Simulation summary

chalcopyrite-type LiN$_2$P was studied in r2SCAN meta-GGA, where its energy of formation equals -0.96 eV/atom.

Electron carriers in triclinic Ca$_5$Ge$_3$O$_{11}$ (space group P-1) was studied in HSE06 + SOC, where its Seebeck coefficient at 900 K (doping 1e+18 per cm³) equals -537 μV/K, its Seebeck coefficient at 900 K (doping 1e+19 per cm³) equals -340 μV/K and its Seebeck coefficient at 900 K (doping 1e+20 per cm³) equals -157 μV/K.

rhombohedral O$_6$TeW (space group R-3) (at T = 300 K) was studied in r2SCAN meta-GGA, where its lattice thermal conductivity (a) equals 25 W/(m K), its lattice thermal conductivity (b) equals 25 W/(m K) and its lattice thermal conductivity (c) equals 34 W/(m K).

rhombohedral Ca$_3$MoO$_6$ (space group R-3) was studied in r2SCAN meta-GGA, where its electron Frohlich coupling equals 3.78, its electron polaron binding equals 309 meV, its electron polaron mass equals 5.6 m_e and its mean longitudinal polar phonon equals 77 meV.

trigonal Bi$_4$MgTe$_7$ (space group P-3m1) was studied in r²SCAN+rVV10, where its nearest neighbours (Mg–Te) equals 2.99 Å and its nearest neighbours (Bi–Te) equals 3.04 Å.

orthorhombic C$_8$H$_{20}$BNaO$_4$ (space group P2$_1$2$_1$2) was studied in r²SCAN+rVV10 and r²SCAN, where its elastic constant (C44) equals 3.6 GPa, its elastic constant (C55) equals 3.6 GPa and its elastic constant (C66) equals 1.2 GPa.

triclinic zinc monoarsenide (ZnAs) (space group P-1) was studied in r2SCAN meta-GGA, where its rms displacement along one axis at 298 K (Zn) equals 0.136 Å and its rms displacement along one axis at 298 K (As) equals 0.111 Å.

Within r2SCAN meta-GGA, Na2LiIrO4 (space group P2/m) (at 300 K) is found to have a median free path (heat carriers) of 16 nm, a median speed (heat carriers) of 3.1 km/s and a median lifetime (heat carriers) of 5.0 ps.

orthorhombic praseodymium borate (at T = 600 K) was studied in r2SCAN meta-GGA, where its frequency below which heat is carried in 100 nm grains (50%) equals 79 cm-1 and its frequency below which heat is carried in 100 nm grains (90%) equals 299 cm-1.

Within r2SCAN meta-GGA, orthorhombic Cu$_3$NbS$_2$Se$_2$ (space group Cmm2) is found to have a Frohlich binding (hole) of 4 meV and a Frohlich binding (electron) of 5 meV.

orthorhombic Ba$_2$Cr$_3$O$_7$Y (space group Pmmm) was studied in r²SCAN+U, where its rms displacement at 298 K (Ba, a) equals 0.074 Å, its rms displacement at 298 K (Ba, b) equals 0.071 Å, its rms displacement at 298 K (Ba, c) equals 0.073 Å, its rms displacement at 298 K (Y, a) equals 0.063 Å, its rms displacement at 298 K (Y, b) equals 0.066 Å and its rms displacement at 298 K (Y, c) equals 0.065 Å.

Within r2SCAN meta-GGA, AgAlSeS (space group I212121) is found to have a mean phonon frequency (Ag) of 68 cm-1, a mean phonon frequency (Al) of 318 cm-1, a mean phonon frequency (Se) of 153 cm-1 and a mean phonon frequency (S) of 257 cm-1.